crystal & system & method & remark & energy of the relaxed cation relative to the cation at the neutral geometry [eV] \\
\hline
gaseous LaCl3(thf) & name: trichloro(tetrahydrofuran)lanthanum & ωB97M-V//ωB97X-D3(BJ) & - & -1.20 \\
gaseous SbH2(OtBu) & name: (tert-butoxo)dihydridoantimony & ωB97M-V//ωB97X-D3(BJ) & the ion is at best metastable & -0.80 \\